Computed values

Formula; Case; Method; Remark; Bader charge of the attacked Se [e]; Bader charge of the leaving Se [e]; Bader charge of the molecule's S [e]; Bader charge of the transferred H [e]
amorphous GeSe2; reaction Se-Se + H2S → Se-SH + H-Se of one molecule with one Se-Se bond, at one 2.34 Å bond picked for a low transition state, with the attacked Se bonded to 1 Se and 1 Ge, and the leaving Se to 1 Se and 1 Ge at an angle of 102° to the bond, at the transition state; r2SCAN+rVV10; "a learned potential made the glass; other bonds change too"; -0.09; -0.55; -0.10; 0.18